Within transition-state theory on HSE06-D3(BJ)//r2SCAN+rVV10, the etch step (*O)SiF3 + H2O(g) → *OH + SiF3(OH)(g) (H2O breaking the last Si-O back bond; once the site has reacted with 2 HF) on α-quartz SiO2(10-10) with a vicinal silanol density of 7.6 nm⁻² (1.31 nm² cell) (remark: r2SCAN+rVV10 missed its lab check on barriers) is found to have a log10 reaction rate (s⁻¹ per free site, from gas, 1 Torr, 25 °C) of -9.1, a log10 reaction rate (s⁻¹ per free site, from gas, 1 Torr, 250 °C) of -4.7, a log10 reaction rate (s⁻¹ per free site, from gas, 1 Torr, 600 °C) of -2.3, a log10(k/s⁻¹) for barrier crossing from the adsorbed state at 25 °C of -8.4, a log10(k/s⁻¹) for barrier crossing from the adsorbed state at 250 °C of 0.2 and a log10(k/s⁻¹) for barrier crossing from the adsorbed state at 600 °C of 4.8.
The etch step (*Ge)2(*GeF)GeF + HCl(g) → (*Ge)2GeClF + *GeHF (HCl breaking the Ge-Ge dimer bond) on dimerized Ge(100)-(2×1) with one terminal Ge-F bond per dimer atom (1.28 nm² cell) was studied in transition-state theory on rev-vdW-DF2//r2SCAN+rVV10 (remark: r2SCAN+rVV10 missed its lab check on barriers), where its log10 reaction rate (s⁻¹ per free site, from gas, 1 Torr, 25 °C) equals -7.3, its log10 reaction rate (s⁻¹ per free site, from gas, 1 Torr, 250 °C) equals -2.7, its log10 reaction rate (s⁻¹ per free site, from gas, 1 Torr, 600 °C) equals -0.2, its log10(k/s⁻¹) for barrier crossing from the adsorbed state at 25 °C equals -2.1, its log10(k/s⁻¹) for barrier crossing from the adsorbed state at 250 °C equals 4.3 and its log10(k/s⁻¹) for barrier crossing from the adsorbed state at 600 °C equals 7.7.
The etch step (*N)2(*NH)Si(OCH3) + HCl(g) → (*N)2(*NH)SiCl + CH3OH(g) (HCl replacing OCH3) on β-phase Si3N4 (0001) surface functionalized with NH2 at 6.0 groups/nm² and NH at 6.0 groups/nm² (1.50 nm² cell) was studied in transition-state theory on rev-vdW-DF2//r2SCAN+rVV10 (remark: r2SCAN+rVV10 missed its lab check on barriers; a higher saddle may lie on the way; the saddle may be that of another motion), where its log10 reaction rate (s⁻¹ per free site, from gas, 1 Torr, 250 °C) equals -8.5 and its log10 reaction rate (s⁻¹ per free site, from gas, 1 Torr, 600 °C) equals -3.6.
The etch step Cl(g) → Cl (on the site's own Si), with the surface's Ge-Si parted (the first reaction of Cl• near the Si-Si back bond of (*Ge)(*Si)SiCl2; once the site has reacted with 1 Cl2; Ge in place of one of the site's Si neighbours) on dimerized Si(100)-(2×1) with one terminal Si-Cl bond per dimer atom (1.18 nm² cell) was studied in transition-state theory on HSE06-D3(BJ)//r2SCAN+rVV10 with a ωB97M-V cluster correction (remark: r2SCAN+rVV10 missed its lab check on barriers; another bond may react more easily; includes the strain of a crowded layer; its electronic state is in doubt; semilocal DFT tends to lower or remove radicals' barriers; without the halogen atom's spin-orbit coupling), where its log10 reaction rate (s⁻¹ per free site, from gas, 1 Torr, 600 °C) equals 4.8.